Calculated properties

trigonal Mn3Co6Ge2P (P-3m1, no. 164) was studied in r2SCAN meta-GGA, where its ρ equals 8.53 g/cm3, its energy relative to competing phases equals 40 meV/atom, its cohesive energy equals 4.40 eV per atom and its DOS at the Fermi level equals 0.25 per eV per atom. orthorhombic HgBeTe2 (Pna21, no. 33) was studied in HSE06 hybrid DFT, where its calculated band gap equals 1.89 eV. tetragonal Ag2SiO3(O2) (I41/a, no. 88) was studied in r2SCAN meta-GGA, where its ρ equals 5.13 g/cm3, its energy relative to competing phases equals 84 meV/atom and its cohesive energy equals 4.21 eV per atom. tetragonal Ni4Si3 (I4/mmm, no. 139) was studied in r2SCAN meta-GGA, where its net spin moment equals 0.00 Bohr magnetons per atom.